Simulation summary

- Mg3CdB8 in P6/mmm: RPA@r²SCAN mixing enthalpy with respect to P6/mmm MgB2 and P6/mmm CdB2 8.582 meV per atom